DFT results

Sc6Ru4FeCo (P4/mmm), 1 + 1 superlattice by MACE-MPA-0 (machine-learned potential) → bulk modulus 125 GPa
Ni2TeSe3S3 (#157), periodic 1/1 multilayer by PBEsol → bulk modulus 66 GPa
ordered Cs0.5Rb0.5CdSb (#99) by r2SCAN → bulk modulus 19 GPa
Co4Al3Si (#123) by MACE-MPA-0 (machine-learned potential) → bulk modulus 202 GPa
GdZn2SiGe (P4/mmm), 1 + 1 superlattice by MACE-MPA-0 (machine-learned potential) → bulk modulus 77 GPa
Fe6ScAlN (#123), periodic 2/2 multilayer by MACE-MPA-0 (machine-learned potential) → bulk modulus 157 GPa
CsKRuI6 (#216), periodic 1/1 multilayer by SevenNet-l3i5 (machine-learned potential) → bulk modulus 8 GPa
MoPd2 (I4/mmm) by r2SCAN → bulk modulus 217 GPa
Ti2TaMoCu2 (#99), periodic 1/1 multilayer by EAM (force field) → bulk modulus 125 GPa
CuInSeS (#25), periodic 3/3 multilayer by PET-MAD-S 1.6 (machine-learned potential) → bulk modulus 64 GPa
MnV2Mo (#71) by PET-OMat-S (machine-learned potential) → bulk modulus 215 GPa
Ag2ScAlO4 (#13), periodic 2/2 multilayer by PBEsol → bulk modulus 150 GPa
ordered FrZn0.5Cd0.5As (#187), periodic 1/1 multilayer by HSE06 → bulk modulus 28 GPa
KBaP (#216) by AFQMC → bulk modulus 26 GPa
YBiO3 (P-3m1), 2 + 2 superlattice by HSE06 → bulk modulus 142 GPa
In4P2AsSb (I-4) by SevenNet-0 (machine-learned potential) → bulk modulus 44 GPa